First-principles data

- SnGeSe2S2 (P1): B3PW91 (remark: doubtful: it includes the strain energy of another functional's geometry) mixing energy relative to GeSeS and SnSeS in the Pc structure -0.267 meV atom⁻¹